{"compound": "hydroxylated rutile SnO2(110), with 4.7 terminal OH and 4.7 bridging OH per nm²", "system": "reaction SiMe3(NMe2) → SiC5H15N(H)* (in which the surface's O-H bond parts, with what it took from the surface in brackets; SiMe3(NMe2) = (dimethylamino)trimethylsilane), 1.29 nm² of surface per supercell", "method": "r2SCAN+rVV10", "remark": "sensitive to the slab's thickness", "N-H distance of the bond formed in the reaction, in the product geometry [Å]": 1.09}
{"compound": "β-Si₃N₄(0001) with 6.0 × 10^14 cm⁻² NH₂ and 6.0 × 10^14 cm⁻² NH", "system": "etch step (*N)Si(OH)3 + HCOOH(g) → *NH + Si(OCHO)(OH)3(g) (HCOOH breaking the last Si-N back bond; once the site has reacted with 2 H2O), periodic surface cell, 1.50 nm² in area", "method": "r2SCAN+rVV10", "product-state length of the new N-H bond [Å]": 1.01}